DFT results

Formula, Space group, Theory, Result
orthorhombic YIrZn2, Pnma, DFT-r2SCAN, unscreened Drude plasma frequency ħω_p 2.64 eV; lowest unscreened intraband plasma energy over electric-field directions 2.25 eV; first (lowest) plasmon energy 13.59 eV; fraction of incident sunlight absorbed by an opaque specimen 46 %; visible light transmittance of a 10 nm film 25 %; hyperbolic bandwidth 0.00 eV
La2Ir2Zn3, C2/m, DFT-r2SCAN, unscreened Drude plasma frequency ħω_p 3.37 eV; lowest unscreened intraband plasma energy over electric-field directions 2.77 eV; first (lowest) plasmon energy 13.02 eV; fraction of incident sunlight absorbed by an opaque specimen 45 %; visible light transmittance of a 10 nm film 27 %; hyperbolic bandwidth 0.00 eV
cubic MgZrNiPt, F-43m, DFT-r2SCAN, unscreened Drude plasma frequency ħω_p 3.50 eV; lowest unscreened intraband plasma energy over electric-field directions 3.43 eV; first (lowest) plasmon energy 13.94 eV; plasmonic FOM (−Re ε/Im ε) at 633 nm 0.02; fraction of incident sunlight absorbed by an opaque specimen 41 %; visible light transmittance of a 10 nm film 37 %
tetragonal PdPt9Sb2, P4/mmm, DFT-r2SCAN, unscreened Drude plasma frequency ħω_p 3.26 eV; lowest unscreened intraband plasma energy over electric-field directions 2.46 eV; first (lowest) plasmon energy 23.27 eV; plasmonic FOM (−Re ε/Im ε) at 633 nm 0.18; fraction of incident sunlight absorbed by an opaque specimen 36 %; visible light transmittance of a 10 nm film 16 %
orthorhombic Y2Cu5Zn5, Pmmm, DFT-r2SCAN, unscreened Drude plasma frequency ħω_p 5.56 eV; lowest unscreened intraband plasma energy over electric-field directions 5.11 eV; first (lowest) plasmon energy 12.71 eV; plasmonic FOM (−Re ε/Im ε) at 633 nm 1.6; fraction of incident sunlight absorbed by an opaque specimen 29 %; visible light transmittance of a 10 nm film 49 %
cubic HfCoNiSn, F-43m, DFT-r2SCAN, unscreened Drude plasma frequency ħω_p 1.91 eV; first (lowest) plasmon energy 17.70 eV; fraction of incident sunlight absorbed by an opaque specimen 49 %; visible light transmittance of a 10 nm film 29 %; average imaginary part of the interband relative permittivity (800–2500 nm) 37
YPd3Zn2, P63/mmc, DFT-r2SCAN, unscreened Drude plasma frequency ħω_p 5.15 eV; lowest unscreened intraband plasma energy over electric-field directions 4.30 eV; first (lowest) plasmon energy 11.76 eV; plasmonic FOM (−Re ε/Im ε) at 633 nm 0.59; fraction of incident sunlight absorbed by an opaque specimen 35 %; visible light transmittance of a 10 nm film 39 %
orthorhombic La2RuIn, Amm2, DFT-r2SCAN, unscreened Drude plasma frequency ħω_p 3.34 eV; lowest unscreened intraband plasma energy over electric-field directions 2.45 eV; first (lowest) plasmon energy 10.64 eV; plasmonic FOM (−Re ε/Im ε) at 633 nm 0.02; fraction of incident sunlight absorbed by an opaque specimen 42 %; visible light transmittance of a 10 nm film 21 %
monoclinic Au5In, C2/m, DFT-r2SCAN, unscreened Drude plasma frequency ħω_p 8.18 eV; lowest unscreened intraband plasma energy over electric-field directions 8.05 eV; plasmonic FOM (−Re ε/Im ε) at 633 nm 1.5; fraction of incident sunlight absorbed by an opaque specimen 21 %; visible light transmittance of a 10 nm film 39 %; hyperbolic bandwidth 0.00 eV
Dy2ReC2, Pnma, DFT-r2SCAN, unscreened Drude plasma frequency ħω_p 2.55 eV; lowest unscreened intraband plasma energy over electric-field directions 2.22 eV; first (lowest) plasmon energy 17.28 eV; fraction of incident sunlight absorbed by an opaque specimen 54 %; visible light transmittance of a 10 nm film 33 %; hyperbolic bandwidth 0.00 eV
orthorhombic HfGa3Al2, Cmmm, DFT-r2SCAN, unscreened Drude plasma frequency ħω_p 5.77 eV; lowest unscreened intraband plasma energy over electric-field directions 5.03 eV; first (lowest) plasmon energy 15.36 eV; plasmonic FOM (−Re ε/Im ε) at 633 nm 0.32; fraction of incident sunlight absorbed by an opaque specimen 29 %; visible light transmittance of a 10 nm film 13 %
tetragonal Ba2RhPt3As4, P-4m2, DFT-r2SCAN, unscreened Drude plasma frequency ħω_p 4.16 eV; lowest unscreened intraband plasma energy over electric-field directions 1.71 eV; first (lowest) plasmon energy 12.96 eV; plasmonic FOM (−Re ε/Im ε) at 633 nm 0.33; fraction of incident sunlight absorbed by an opaque specimen 47 %; visible light transmittance of a 10 nm film 43 %
orthorhombic Ca4Pd3Ga, Pmm2, DFT-r2SCAN, unscreened Drude plasma frequency ħω_p 3.26 eV; lowest unscreened intraband plasma energy over electric-field directions 2.11 eV; first (lowest) plasmon energy 8.15 eV; plasmonic FOM (−Re ε/Im ε) at 633 nm 0.47; fraction of incident sunlight absorbed by an opaque specimen 40 %; visible light transmittance of a 10 nm film 37 %
monoclinic CsTlPb, Cm, DFT-r2SCAN, unscreened Drude plasma frequency ħω_p 2.89 eV; lowest unscreened intraband plasma energy over electric-field directions 0.50 eV; first (lowest) plasmon energy 7.58 eV; fraction of incident sunlight absorbed by an opaque specimen 56 %; visible light transmittance of a 10 nm film 37 %; hyperbolic bandwidth 0.52 eV
rhombohedral AgPtO3, R-3, DFT-r2SCAN, unscreened Drude plasma frequency ħω_p 1.76 eV; lowest unscreened intraband plasma energy over electric-field directions 1.36 eV; fraction of incident sunlight absorbed by an opaque specimen 67 %; visible light transmittance of a 10 nm film 74 %; hyperbolic bandwidth 0.00 eV; average imaginary part of the interband relative permittivity (800–2500 nm) 12
La2Rh2GeSi, P4mm, DFT-r2SCAN, unscreened Drude plasma frequency ħω_p 2.10 eV; first (lowest) plasmon energy 13.86 eV; fraction of incident sunlight absorbed by an opaque specimen 48 %; visible light transmittance of a 10 nm film 27 %; hyperbolic bandwidth 0.00 eV; average imaginary part of the interband relative permittivity (800–2500 nm) 32
rhombohedral Ca3Pt7Si2, R-3m, DFT-r2SCAN, unscreened Drude plasma frequency ħω_p 4.56 eV; lowest unscreened intraband plasma energy over electric-field directions 3.48 eV; plasmonic FOM (−Re ε/Im ε) at 633 nm 0.50; fraction of incident sunlight absorbed by an opaque specimen 36 %; visible light transmittance of a 10 nm film 33 %; hyperbolic bandwidth 0.00 eV
tetragonal YCu2GeSi, I4mm, DFT-r2SCAN, unscreened Drude plasma frequency ħω_p 4.90 eV; lowest unscreened intraband plasma energy over electric-field directions 4.75 eV; first (lowest) plasmon energy 16.34 eV; plasmonic FOM (−Re ε/Im ε) at 633 nm 0.01; fraction of incident sunlight absorbed by an opaque specimen 45 %; visible light transmittance of a 10 nm film 29 %
hexagonal GdCo4B, P6/mmm, DFT-r2SCAN, unscreened Drude plasma frequency ħω_p 3.12 eV; lowest unscreened intraband plasma energy over electric-field directions 2.59 eV; first (lowest) plasmon energy 15.30 eV; plasmonic FOM (−Re ε/Im ε) at 633 nm 0.10; fraction of incident sunlight absorbed by an opaque specimen 40 %; visible light transmittance of a 10 nm film 21 %
HfRhPdAl, F-43m, DFT-r2SCAN, unscreened Drude plasma frequency ħω_p 4.79 eV; first (lowest) plasmon energy 15.74 eV; fraction of incident sunlight absorbed by an opaque specimen 46 %; visible light transmittance of a 10 nm film 44 %; average imaginary part of the interband relative permittivity (800–2500 nm) 28
tetragonal Mg4Pd, I41/a, DFT-r2SCAN, unscreened Drude plasma frequency ħω_p 5.29 eV; lowest unscreened intraband plasma energy over electric-field directions 5.05 eV; first (lowest) plasmon energy 10.72 eV; plasmonic FOM (−Re ε/Im ε) at 633 nm 2.4; fraction of incident sunlight absorbed by an opaque specimen 14 %; visible light transmittance of a 10 nm film 31 %
Ca2IrZn6, P-3m1, DFT-r2SCAN, unscreened Drude plasma frequency ħω_p 4.57 eV; lowest unscreened intraband plasma energy over electric-field directions 4.43 eV; first (lowest) plasmon energy 12.06 eV; plasmonic FOM (−Re ε/Im ε) at 633 nm 0.53; fraction of incident sunlight absorbed by an opaque specimen 32 %; visible light transmittance of a 10 nm film 25 %
G-phase Nb6Ni16Si7, -, DFT-r2SCAN, unscreened Drude plasma frequency ħω_p 1.78 eV; first (lowest) plasmon energy 20.40 eV; fraction of incident sunlight absorbed by an opaque specimen 42 %; visible light transmittance of a 10 nm film 19 %; average imaginary part of the interband relative permittivity (800–2500 nm) 45
orthorhombic Ba2SrAl2Si2, Immm, DFT-r2SCAN, unscreened Drude plasma frequency ħω_p 2.15 eV; lowest unscreened intraband plasma energy over electric-field directions 0.63 eV; first (lowest) plasmon energy 10.87 eV; fraction of incident sunlight absorbed by an opaque specimen 59 %; visible light transmittance of a 10 nm film 33 %; hyperbolic bandwidth 0.27 eV
AgAu5Ge, P4/mmm, DFT-r2SCAN, unscreened Drude plasma frequency ħω_p 7.50 eV; lowest unscreened intraband plasma energy over electric-field directions 7.34 eV; plasmonic FOM (−Re ε/Im ε) at 633 nm 1.3; fraction of incident sunlight absorbed by an opaque specimen 25 %; visible light transmittance of a 10 nm film 35 %; hyperbolic bandwidth 0.00 eV
tetragonal Zr2Pd9In, P4/mmm, DFT-r2SCAN, unscreened Drude plasma frequency ħω_p 3.06 eV; lowest unscreened intraband plasma energy over electric-field directions 2.79 eV; first (lowest) plasmon energy 9.24 eV; fraction of incident sunlight absorbed by an opaque specimen 43 %; visible light transmittance of a 10 nm film 10 %; hyperbolic bandwidth 0.00 eV
rhombohedral Sc4Rh2PdAu, R-3m, DFT-r2SCAN, unscreened Drude plasma frequency ħω_p 5.99 eV; first (lowest) plasmon energy 11.89 eV; plasmonic FOM (−Re ε/Im ε) at 633 nm 0.71; fraction of incident sunlight absorbed by an opaque specimen 38 %; visible light transmittance of a 10 nm film 54 %; hyperbolic bandwidth 0.00 eV
tetragonal YRh2PtB, P4/mmm, DFT-r2SCAN, unscreened Drude plasma frequency ħω_p 1.68 eV; lowest unscreened intraband plasma energy over electric-field directions 1.28 eV; first (lowest) plasmon energy 13.79 eV; fraction of incident sunlight absorbed by an opaque specimen 44 %; visible light transmittance of a 10 nm film 15 %; hyperbolic bandwidth 0.00 eV
tetragonal Ba2Ag3AuSb4, P-4m2, r2SCAN+rVV10, unscreened Drude plasma frequency ħω_p 4.23 eV; lowest unscreened intraband plasma energy over electric-field directions 2.15 eV; first (lowest) plasmon energy 11.36 eV; fraction of incident sunlight absorbed by an opaque specimen 49 %; visible light transmittance of a 10 nm film 30 %; hyperbolic bandwidth 0.26 eV
tetragonal Ni5PdSbTe2, I4mm, DFT-r2SCAN, unscreened Drude plasma frequency ħω_p 4.10 eV; lowest unscreened intraband plasma energy over electric-field directions 1.51 eV; first (lowest) plasmon energy 16.36 eV; plasmonic FOM (−Re ε/Im ε) at 633 nm 0.63; fraction of incident sunlight absorbed by an opaque specimen 41 %; visible light transmittance of a 10 nm film 40 %
monoclinic Y2PtZn, P21/m, DFT-r2SCAN, unscreened Drude plasma frequency ħω_p 3.18 eV; lowest unscreened intraband plasma energy over electric-field directions 2.70 eV; first (lowest) plasmon energy 12.88 eV; plasmonic FOM (−Re ε/Im ε) at 633 nm 0.61; fraction of incident sunlight absorbed by an opaque specimen 38 %; visible light transmittance of a 10 nm film 38 %
monoclinic Ba3InGa4, C2/m, DFT-r2SCAN, unscreened Drude plasma frequency ħω_p 2.96 eV; lowest unscreened intraband plasma energy over electric-field directions 2.18 eV; first (lowest) plasmon energy 10.09 eV; plasmonic FOM (−Re ε/Im ε) at 633 nm 0.21; fraction of incident sunlight absorbed by an opaque specimen 45 %; visible light transmittance of a 10 nm film 35 %